First-principles data

crystal & space group & method & result \\
\hline
K$_2$InSb$_2$ & Cmcm & r2SCAN+rVV10 & enthalpy of formation -0.50 eV/atom \\
BaTl$_4$As$_2$ & Cmmm & r2SCAN+rVV10 & hyperbolic bandwidth 0.00 eV; chroma √(a*² + b*²) 5; lightness in CIE L*a*b* colour space 80; color coordinate a* -4; b* component in CIE L*a*b* color space 4; minimum principal-axis plasma energy ħω_p,min 3.06 eV \\